Simulation summary

Task: estimate the HSE06 result for t-HfO$_2$ (P42/nmc) (σ = 0).
Answer: calculated VBM–CBM gap 6.34 eV

Task: estimate the r²SCAN+rVV10 result for antipolar orthorhombic (Pbca) Hf$_{0.5}$Zr$_{0.5}$O$_2$ doped with 6.25 cat.% Mn, charge-compensated by oxygen vacancies on 3.12% of the O sites (0 GPa, Hf$_{15}$Zr$_{15}$Mn$_2$O$_{62}$ quasirandom supercell, single configuration) (remark: not checked against measurements).
Answer: calculated VBM–CBM gap (counting any defect levels) 2.19 eV

Task: estimate the PBEsol result for tetragonal (P42/nmc) ZrO2 with Fe on 12.5% of the cation sites and compensating vacancies on 3.12% of the O sites (stress-free, one quasi-random Zr28Fe4O62 cell) (remark: not checked against measurements; the tetragonal cell is distorted, and is tetragonal only on average).
Answer: calculated VBM–CBM gap (counting any defect levels) 0.80 eV

Task: estimate the LDA result for perovskite LaLuO3 ((001) film at -3% biaxial strain, space group P21/m) (remark: not checked against measurements; 4f levels left out).
Answer: calculated VBM–CBM gap 4.42 eV

Task: estimate the LDA result for layered hexagonal (held flat) AlN with In on 16.7% of the cation sites, with the dopants filling adjacent basal planes in turn (stress-free, Al40In8N48 cell) (remark: the same calculation in HSE06 missed its lab check).
Answer: calculated VBM–CBM gap (counting any defect levels) 2.54 eV

Q: What does HSE06 on r²SCAN+rVV10 geometries give for antipolar orthorhombic (Pbca) ZrO2 with Al on 6.25% of the cation sites and compensating vacancies on 1.56% of the O sites (clamped to the polar phase's (001) plane at -3% biaxial strain, in its own lowest orientation, one quasi-random Zr30Al2O63 cell) (remark: not checked against measurements)?
A: The calculated VBM–CBM gap (counting any defect levels) is 5.20 eV.

Q: What does HSE06 give for tetragonal (P42/nmc) HfO2 with La on 6.25% of the cation sites and Ta on 6.25% of the cation sites (stress-free, one quasi-random Hf28La2Ta2O64 cell) (remark: not checked against measurements; the tetragonal cell is distorted, and is tetragonal only on average)?
A: The calculated VBM–CBM gap (counting any defect levels) is 5.54 eV.

Task: estimate the HSE06 on r²SCAN+rVV10 geometries result for layered hexagonal Al$_{0.75}$Sc$_{0.25}$N co-doped with 2.08 cat% Zn and 2.08 cat% Si, held flat (0 GPa, Al$_{34}$Sc$_{12}$SiZnN$_{48}$ quasirandom supercell, single configuration) (remark: this method missed its lab check).
Answer: calculated VBM–CBM gap (counting any defect levels) 3.17 eV

Q: What does DD-PBE0 on r²SCAN+rVV10 geometries give for (Sc, Ta) co-doped CaTiO$_3$ perovskite (1 Sc and 1 Ta on Ti sites per 8 f.u.) (energetically preferred among sampled configurations, mechanically free, P1 structure) (remark: not checked against measurements)?
A: The calculated VBM–CBM gap is 4.01 eV.

Task: estimate the HSE06 result for wurtzite Al$_{0.75}$Sc$_{0.25}$N doped with 4.17% Y on the cation sites (0 GPa, Al$_{34}$Sc$_{12}$Y$_2$N$_{48}$ quasirandom supercell, single configuration) (remark: this method missed its lab check).
Answer: calculated VBM–CBM gap (counting any defect levels) 4.71 eV

Q: What does HSE06 on r²SCAN+rVV10 geometries give for monoclinic P21/c ZrO$_2$ with Si replacing 12.5% of the cations, the Si filling neighbouring cation planes one after another, normal to the polar phase's c axis (fully relaxed Zr$_{28}$Si$_4$O$_{64}$ supercell) (remark: not checked against measurements; the monoclinic phase is strongly distorted)?
A: The calculated VBM–CBM gap (counting any defect levels) is 5.31 eV.

Q: What does HSE06 give for Hf$_{0.5}$Zr$_{0.5}$O$_2$:Ce (6.25 cat%) in the monoclinic P21/c phase (0 GPa, Hf$_{15}$Zr$_{15}$Ce$_2$O$_{64}$ quasirandom supercell, single configuration) (remark: not checked against measurements)?
A: The calculated VBM–CBM gap (counting any defect levels) is 4.19 eV.

Q: What does r2SCAN give for Ca/Zr co-doped zinc-blende GaN (8.33% Ca and 8.33% Zr, as fractions of cation sites) (0 GPa, Ga$_{40}$Ca$_4$Zr$_4$N$_{48}$ quasirandom supercell, single configuration) (remark: the same calculation in HSE06 missed its lab check)?
A: The calculated VBM–CBM gap (counting any defect levels) is 1.79 eV.

Q: What does r²SCAN+rVV10 give for Be-doped monoclinic ZrO$_2$ (P21/c) with Be on 3.12% of cation sites and charge-compensating vacancies on 1.56% of O sites (ε$_{xx}$ = ε$_{yy}$ = 0% referred to the polar phase's (001) plane, this phase's own lowest-energy orientation, one SQS realization, Zr$_{31}$BeO$_{63}$) (remark: not checked against measurements)?
A: The calculated VBM–CBM gap (counting any defect levels) is 4.00 eV.

Q: What does HSE06 on r²SCAN+rVV10 geometries give for ilmenite-type BaSnO3 (stress-free, space group R-3) (remark: not checked against measurements; the ilmenite-type cell's phonons weren't tested)?
A: The calculated VBM–CBM gap is 4.49 eV.

Task: estimate the HSE06 on r²SCAN+rVV10 geometries result for wurtzite Al0.67Sc0.33N with Ca on 18.8% of the cation sites and compensating vacancies on 6.25% of the N sites (stress-free, one quasi-random Al23Sc16Ca9N45 cell) (remark: this method missed its lab check).
Answer: calculated VBM–CBM gap (counting any defect levels) 2.22 eV

Q: What does HSE06 on r²SCAN+rVV10 geometries give for defective monoclinic ZrO$_2$ (P21/c) containing non-charge-compensated O vacancies, 1.56% of O sites (in-plane lattice fixed to that of the (111)-oriented polar phase under 0% biaxial strain, own lowest-energy orientation, Zr$_{32}$O$_{63}$ supercell) (remark: not checked against measurements; the monoclinic phase is strongly distorted)?
A: The calculated VBM–CBM gap (counting any defect levels) is 2.35 eV.

Q: What does HSE06 on r²SCAN+rVV10 geometries give for In/F co-substituted anatase TiO$_2$ with 2 In on the Ti sublattice and 2 F on the O sublattice per 8 f.u. (lowest-energy configuration found, relaxed to zero stress, space group P-421m) (remark: not checked against measurements)?
A: The calculated VBM–CBM gap is 3.68 eV.

Task: estimate the HSE06 result for Hf$_{0.5}$Zr$_{0.5}$O$_2$ with the monoclinic P21/c structure and dual cation substitution by Al (12.5%) and W (6.25%) (0 GPa, Hf$_{13}$Zr$_{13}$Al$_4$W$_2$O$_{64}$ quasirandom supercell, single configuration) (remark: not checked against measurements).
Answer: calculated VBM–CBM gap (counting any defect levels) 4.17 eV

Q: What does LDA give for HfO$_2$:Ti (6.25 cat%) in the monoclinic P21/c phase (ε$_{xx}$ = ε$_{yy}$ = -3% referred to the polar phase's (001) plane, this phase's own lowest-energy orientation, one SQS realization, Hf$_{30}$Ti$_2$O$_{64}$) (remark: not checked against measurements)?
A: The calculated VBM–CBM gap (counting any defect levels) is 3.10 eV.

Q: What does DD-PBE0 on r²SCAN+rVV10 geometries give for La-doped rutile TiO$_2$ with 2 La replacing Ti and 1 O vacancy per 8 formula units ((101) epilayer commensurately strained on MoO$_2$, most stable atomic arrangement identified, sp. gr. P1) (remark: not checked against measurements; the rutile cell is probably only metastable; the rutile cell is partly reconstructed; for one orientation of the dopants)?
A: The calculated VBM–CBM gap is 4.67 eV.

Q: What does PBEsol give for monoclinic (P21/c) Hf0.5Zr0.5O2 with Al on 6.25% of the cation sites, Ga on 6.25% of the cation sites and compensating vacancies on 3.12% of the O sites (stress-free, one quasi-random Hf14Zr14Al2Ga2O62 cell) (remark: not checked against measurements)?
A: The calculated VBM–CBM gap (counting any defect levels) is 3.74 eV.

Q: What does HSE06 on r²SCAN+rVV10 geometries give for HfO$_2$ + 3.12 at.% In + 3.12 at.% Nb (cation basis), orthorhombic Pbca, antipolar (0 GPa, Hf$_{30}$InNbO$_{64}$ quasirandom supercell, single configuration) (remark: not checked against measurements)?
A: The calculated VBM–CBM gap (counting any defect levels) is 4.74 eV.

Task: estimate the HSE06 on r²SCAN+rVV10 geometries result for wurtzite AlN doped with 50% Sc on the cation sites, with the dopants aligned in continuous columns along the c axis (mechanically free, Al$_{24}$Sc$_{24}$N$_{48}$ cell, lowest of the unconstrained pathways found for reversing the polarization of 48 formula units).
Answer: calculated VBM–CBM gap (at the transition state) 2.26 eV